DFT results

formula & system & theory & ⁶⁹Ga quadrupolar coupling constant CQ [MHz] & asymmetry parameter η & net unpaired spin inside the atomic Voronoi polyhedron [electrons] & net s-electron spin within the atom's projector augmented-wave sphere [electrons] & Np↑ − Np↓ in the atom's PAW sphere [electrons] & d-projected spin magnetization within the atom's PAW sphere [electrons] \\
\hline
hexagonal gallium mononitride & nitrogen–manganese defect pair (N_{i}–Mn_{Ga}), charge -1, spin 2, about Cs symmetry, nucleus: Ga with 4 N at 1.92 to 1.96 Å, 3.19 Å from the atom with the most spin, mean of 2 alike & hybrid DFT (HSE06) & -13.6 & 0.22 & 0.007 & 0.002 & 0.003 & 0.002 \\